First-principles data

1. O at an interstitial site in amorphous Ga-Zn oxide (Ga:Zn = 5:1 at. ratio), where the defect of charge 0 is a peroxide species, each O coordinated to Ga and Zn, the first at 1.98 and 2.02 Å, the second at 1.89 and 2.06 Å, respectively: HISS (remark: a learned potential made the glass; not checked against measurements, and a related check on crystals missed; a single hole may be bound too weakly; one site in one model; includes a lasting rearrangement of the glass) U_eff -1.07 eV
2. initially bare Si0.5Ge0.5(100)-p(2×2) with buckled dimers after adsorption of 4.9 Cl per nm², removal of one surface atom as GeCl4(g), in-plane supercell area: 1.23 nm2: RPBE//r2SCAN+rVV10 (remark: not checked against measurements; an upper bound; one random arrangement of the alloy) removal energy at the easiest site found, with any ligands taken from the surface 5.10 eV